Computed values

| crystal | symmetry | method | atomic volume [Å3/atom] |
|---|---|---|---|
| tetragonal Zr₄Ag₄Si₅Ge₃ | I4̄2m, no. 121 | DFT-PBEsol | 16.9 |
| monoclinic Mg₂AlGaS₅ | C2/m, no. 12 | MACE-MPA-0+D3(BJ) (machine-learned potential) | 19.7 |
| rhombohedral TiNb₃CN₃ | R3m, no. 160 | DFT (r2SCAN) | 10.6 |
| orthorhombic Hf₃TiCr₂Si₄ | Amm2, no. 38 | DFT (r2SCAN) | 15.5 |
| rhombohedral FrLuSe₂ | R3̄m, no. 166 | PET-MAD-S 1.6+D3(BJ) (machine-learned potential) | 31.9 |
| orthorhombic Fe₃RuCoNi₂ | Amm2, no. 38 | DFT (r2SCAN) | 11.8 |
| tetragonal Al₂TeSe₄ | I4/m, no. 87 | hybrid DFT (HSE06) | 26.9 |
| rhombohedral BeCd₃Te₃Se | R3m, no. 160 | DFT (r2SCAN) | 30.1 |
| Ta3V3Nb | R-3 | DFT (r2SCAN) | 16.0 |
| Al6S2OSe6 | Imm2 | DFT (r2SCAN) | 23.9 |
| orthorhombic Rh₂AgZn₃ | Cmmm, no. 65 | PET-MAD-S 1.6 (machine-learned potential) | 13.8 |
| cubic Hf₂Rh₆C | Fm3̄m, no. 225 | DFT (r2SCAN) | 14.1 |
| tetragonal La₂Cr₂CSi₂ | I4/mmm, no. 139 | DFT (r2SCAN) | 18.8 |